Simulation summary

According to rev-vdW-DF2, a SnSSe (S-Sn-Se from the bottom) on ZrSe$_2$ bilayer in AbC BcA stacking (stacking order: bottom → top, anions: uppercase, in-plane lattices: strained to match) (remark: not checked against measurements; rough, as the gap is nearly or fully closed; sensitive to the choice of valence shells) has a relative energy with respect to AbC AbC stacking of 28.45 meV per unit cell and a perpendicular distance between facing atomic planes of neighbouring layers of 3.040 Å.
At the LDA level, a parallel bilayer of MgCl2 on PtSe2 in AbC BcA stacking (sites lettered from the bottom, anions in capitals, strained to a common lattice) (remark: not checked against measurements) shows a relative energy with respect to AbC AbC stacking of -3.95 meV per unit cell, a perpendicular distance between facing atomic planes of neighbouring layers of 3.044 Å, an electrostatic potential step Δφ across the slab (vacuum above minus below) of 163.0 mV, an in-plane rigid-layer mode frequency of 18.2 1/cm and an out-of-plane rigid-layer mode frequency of 35.3 1/cm.